optB86b-vdW on r2SCAN geometries run on RuSi (Pm-3m), Pd migration by the vacancy mechanism, on Ru's site, paired with a vacancy of Ru (remark: the same calculation in r2SCAN missed its lab check; may not be converged with the cell's size; an upper bound) finished: Q at fixed vacancy concentration = 3.34 eV
PW6B95-D3(BJ)//ωB97X-D3(BJ) run on the gas-phase protolysis Hf(N(CH3)2)4 + HCOOH → Hf(N(CH3)2)3(HCOO) + HN(CH3)2 (remark: the same calculation in ωB97M-V missed its lab check on transition metals' reaction enthalpies) finished: reaction enthalpy ΔHr (298 K) = -109.9 kJ mol⁻¹
r2SCAN+rVV10 run on amorphous Si₃N₄ with 4.3 F and 4.3 NH per nm², with adsorbed PH₃, undissociated, 0.86 molecules/nm² (remark: not checked against measurements; one small patch, and a learned potential made the glass; the surface is metastable, as it has a lower form) finished: E_ads (negative for stable adsorption) = -0.35 eV
PBE0-D3(BJ)/SMD//B3LYP-D4 run on HF₂⁻ attack on a SiF₃-OSiH₃ cluster representing SiO₂ with Si–O bond rupture in aqueous medium, extra explicit waters: 4, etchant: 1 M, mechanism: associative, path: alternative to the lowest found (remark: this method missed its lab check) finished: overall free-energy barrier ΔG‡ (25 °C, largest climb from the reactants or any earlier minimum) = 31.2 kJ mol⁻¹
r2SCAN-D4//ωB97X-D3(BJ) run on initial complex of MoO₂(CH₃)Br with Al(CH₃)₃ on the gas-phase ligand-exchange pathway to MoO₂(CH₃)₂ + Al(CH₃)₂Br, spin-zero state (remark: not checked against measurements) finished: ΔH(298 K) relative to separated reactants = -79.2 kJ mol⁻¹
PBEsol ΔSCF on r2SCAN+rVV10 geometries run on pristine copper (111) substrate, O atom (in CO; bonded to C) of the adsorbed product of the step W(CO)6 → W(CO)5* + CO*, adsorption density 1.14 nm⁻² (remark: its lab check passed, but had no case like this; the product may have lower forms) finished: O 1s binding energy (referenced to the Fermi level, calibrated to one measured line) = 531.42 eV
HISS run on ceria (CeO2) (Fm-3m), Sc on Ce's site, net spin 2 μB at charge +1 and 1 μB at charge 0 (remark: the same atoms are lower as another defect; the carrier changes its orbital on the way; from an extrapolated curve; such barriers missed their lab check, and real ones can be far lower) finished: electron capture barrier Eb (classical, CCD, initial charge state q = +1) = 0.41 eV, classical thermal barrier for hole capture from the 1D configuration-coordinate model, starting charge state 0 = 0.01 eV
r2SCAN run on SiC (P6₃mc, No. 186), substitutional Ta on the Si site at the C core of the basal 90° Shockley partial dislocation, 4H polytype, Burgers vector 1/3⟨1-100⟩, line along ⟨11-20⟩, glide plane (0001), core structure: glide set, with the double-period reconstruction, one defect per 12.3 Å of line (remark: an electronic state is unsure) finished: shortest interatomic distance from Ta in the bulk crystal (charge state +1) = 2.02 Å, Löwdin charge of Ta in the bulk, charge state +1 = 1.27 e
r2SCAN run on amorphous Ga-Zn oxide (Ga:Zn = 5:1), O atom (bonded to 2 Ga and 1 Zn; 2.80 Å from the defect) at an O vacancy (charge 0; the missing O was bonded to 2 Ga and 1 Zn; nearest metals Ga at 1.6 Å, Ga at 1.6 Å, Zn at 2.3 Å, Ga at 2.9 Å and Ga at 3.2 Å) (remark: such values missed their lab check; a learned potential made the glass) finished: ¹⁷O quadrupole coupling C_Q (eQV_zz/h) = 4.85 MHz, asymmetry ηQ of the quadrupole coupling tensor = 0.70
rev-vdW-DF2 on r2SCAN+rVV10 geometries run on amorphous-phase TiSi₂O₆, one NO molecule, at one cell's bottleneck, in a ring of 3 Ti, 4 Si and 7 O atoms, centred 2.12 Å from the nearest atom of the undisturbed glass, closest contact O to O 2.47 Å (remark: not checked against measurements; a learned potential made the glass; the search can miss sites where the gas takes an electron or reacts; the top is approximate, as no saddle converged) finished: ETS − E_gas for permeation (TS: highest point of the easiest path through the glass, gas: free-gas reference state) = 0.98 eV, diffusion barrier (highest point on the lowest-barrier path through the glass, relative to the lowest-energy site) = 1.37 eV
HSE06-D3(BJ) on r2SCAN+rVV10 geometries run on ZrSSe/HfSe₂ van der Waals bilayer midway between AbC AbC and AbC BcA stacking, upper ZrSSe layer with S facing HfSe₂, Se facing vacuum and Zr in between, stacking listed bottom to top, anions in uppercase, layers strained to a common in-plane lattice constant (remark: not checked against measurements) finished: electrostatic potential of the top vacuum region relative to the bottom one = -79.9 mV
LDA run on tetragonal (P42/nmc) HfO2 with Ba on 6.25% of the cation sites and compensating vacancies on 3.12% of the O sites, clamped to the polar phase's (001) plane at 0% biaxial strain, in its own lowest orientation, one quasi-random Hf30Ba2O62 cell (remark: the same calculation in r2SCAN+rVV10 missed its lab check; the tetragonal cell is distorted, and is tetragonal only on average) finished: relative energy with respect to the ferroelectric Pca2_1 film = 13.9 meV per formula unit